Calculated properties

With DFT (PBEsol), we obtain for V2Se3 (Cm, #8) a shortest interatomic distance of 2.388 Å.
Calculations on SrCu2B2O6 (I4/mcm, #140) with HSE12s (remark: not the ground state) yield a computed largest Eg near the Fermi energy of 4.794 eV, a computed E_LUMO − E_HOMO of 4.794 eV and a maximum spin magnetic moment on a single atom of 0.798 μ_B.
With DFT (PBEsol), we obtain for a (110) slab of CrMn2Si (Fm-3m, #225) (thickness t = 5.9 Å) (remark: doubtful) an E_surf of 2.9 J m-2.
Calculations on Mg6RhAg2 (P-3m1) with DFT (r2SCAN) yield a density of states N(E) averaged over approximately EF ± 0.2 eV of 0.363 states/eV per atom.